Simulation summary

## Al2GeS (I-42d, tetragonal)
r2SCANh results
atomic volume: 21.8 Å3/atom